Simulation summary

Crystal & Symmetry & System & Method & Remark & Result \\
\hline
SbAl$_2$NAs$_2$ & #44 & in the unit cell of SbGa$_2$NAs$_2$ & DFT (PBEsol) & - & density of states within about 0.2 eV of the Fermi energy 0.305 states/eV per atom \\
Mn2S3 & R-3c & -1.5% biaxial strain in the (0001) plane, other dimensions held & DFT (PBEsol) & - & density of states within about 0.2 eV of the Fermi energy 0.548 states/eV per atom; highest spin magnetic moment among all atomic sites 1.935 μB; energy relative to the unstrained structure 5.723 meV per atom; average in-plane stress (σ$_{xx}$ + σ$_{yy}$)/2 (tensile > 0) -3.956 GPa \\
Ti2W2AgCu5 & P4mm & - & r2SCAN+rVV10 & - & density of states within about 0.2 eV of the Fermi energy 0.425 states/eV per atom; spin polarization near the Fermi level 9.03 %; highest spin magnetic moment among all atomic sites 0.316 μB \\
TiPdSi & #186 & - & DFT (PBEsol) & - & density of states within about 0.2 eV of the Fermi energy 0.397 states/eV per atom; G$_H$ 70.52 GPa; Hill-averaged Young's modulus 184.9 GPa; ΔE relative to Pnma 127.6 meV per atom; Poisson's ratio (Voigt–Reuss–Hill average) 0.311; longitudinal sound velocity v$_l$ (polycrystalline) 6.145 km/s \\
La$_2$ScAg & #139 & - & r2SCAN meta-GGA & - & density of states within about 0.2 eV of the Fermi energy 1.068 states/eV per atom \\
PuBr$_3$ & - & free-standing 2D crystal & PBEsol+SOC & doubtful & density of states within about 0.2 eV of the Fermi energy 1.964 states/eV per atom \\
Sc2MnS & Cmcm & - & r2SCAN meta-GGA & - & density of states within about 0.2 eV of the Fermi energy 0.808 states/eV per atom \\
Au6InSb & Pmm2 & - & DFT-LDA & doubtful: the k-mesh, or the interpolation on it, may be too coarse & density of states within about 0.2 eV of the Fermi energy 0.314 states/eV per atom \\
NaGaBi & #12 & [100], [010] shear strain component = +1.2% & HSE06 hybrid DFT & - & density of states within about 0.2 eV of the Fermi energy 0.042 states/eV per atom \\
SrLiZnAs$_2$ & #119 & in the unit cell of SrPdZnAs$_2$ & DFT (PBEsol) & - & density of states within about 0.2 eV of the Fermi energy 0.373 states/eV per atom \\
PdNi2Sn & P4/mmm & - & HSE06 hybrid DFT & - & density of states within about 0.2 eV of the Fermi energy 0.267 states/eV per atom; Fermi velocity averaged over the Fermi surface 3.643 10⁵ m/s \\
HfMn$_2$Zn$_3$ & #123 & in the unit cell of HfTi$_2$Zn$_3$ & DFT-LDA & - & density of states within about 0.2 eV of the Fermi energy 0.600 states/eV per atom; spin polarization near the Fermi level 0.80 %; highest spin magnetic moment among all atomic sites 3.021 μB \\
ZrNiSi$_3$ & #65 & at 12 GPa & optB86b-vdW & - & density of states within about 0.2 eV of the Fermi energy 0.204 states/eV per atom \\
MnCr$_2$Co$_3$ & #12 & in the unit cell of MnPt$_2$Co$_3$ & DFT (PBEsol) & doubtful & density of states within about 0.2 eV of the Fermi energy 1.383 states/eV per atom; spin polarization near the Fermi level -33.44 %; highest spin magnetic moment among all atomic sites 2.496 μB \\
Ti2S3 & R-3 & +3% uniaxial strain along [11-20], other dimensions held & r2SCAN+D3(BJ)-ATM & - & density of states within about 0.2 eV of the Fermi energy 0.610 states/eV per atom; energy relative to the unstrained structure 7.887 meV per atom; uniaxial stress (tension positive) 4.613 GPa \\
PtCo$_2$Pd & #156 & - & HSEsol & - & density of states within about 0.2 eV of the Fermi energy 0.508 states/eV per atom; spin polarization near the Fermi level -49.07 %; highest spin magnetic moment among all atomic sites 2.257 μB \\
ZrSnSe$_4$ & - & free-standing 2D crystal & r2SCAN+rVV10 & - & density of states within about 0.2 eV of the Fermi energy 0.131 states/eV per atom \\
KReBr6 & R-3 & -3% biaxial strain in the (0001) plane & revTPSS & - & density of states within about 0.2 eV of the Fermi energy 0.595 states/eV per atom; spin polarization near the Fermi level 100 %; highest spin magnetic moment among all atomic sites 1.597 μB \\
MnIr3 & Pm-3m & - & OFR2 & - & density of states within about 0.2 eV of the Fermi energy 0.958 states/eV per atom; Fermi velocity averaged over the Fermi surface 4.137 10⁵ m/s; spin polarization near the Fermi level 55.94 %; highest spin magnetic moment among all atomic sites 2.667 μB \\
UPdSn & #191 & - & TASK & - & density of states within about 0.2 eV of the Fermi energy 0.846 states/eV per atom \\
C15 HfW$_2$ & #227 & - & r2SCAN+rVV10 & - & density of states within about 0.2 eV of the Fermi energy 0.365 states/eV per atom \\
hexagonal Cr$_2$N & - & - & r2SCAN meta-GGA & - & density of states within about 0.2 eV of the Fermi energy 1.015 states/eV per atom \\
Nb$_6$GaSn & #200 & in the unit cell of Nb$_6$AlGa & DFT-LDA & - & density of states within about 0.2 eV of the Fermi energy 1.462 states/eV per atom \\
RhSbTe & Pmn21 & - & HSE06 hybrid DFT & - & density of states within about 0.2 eV of the Fermi energy 0.066 states/eV per atom \\